Computed values

the second transition state in the aqueous cleavage of the B-O bond of B(OH)F-OSi(OH)3 (a cluster model of borosilicate glass) by acid hydrolysis with H3O⁺, 3 further explicit waters, etchant at 1 mol/L, associative path; at this point: 2 H transfers
functional: ωB97M-V/SMD//B3LYP-D4
B-O Wiberg bond order (bond to the leaving group): 0.60
intrinsic atomic orbital charge on the central B: 0.98 e
intrinsic atomic orbital charge on the leaving O: -0.77 e

TS2 (aqueous B–O cleavage by OH⁻, B(OH)2-OB(OH)2 cluster model of B2O3), 3 further explicit waters, etchant at 1 mol/L, associative path; at this point: B-O breaks
functional: ωB97M-V/SMD//B3LYP-D4
B-O Wiberg bond order (bond to the leaving group): 0.20
intrinsic atomic orbital charge on the central B: 0.93 e
intrinsic atomic orbital charge on the leaving O: -0.86 e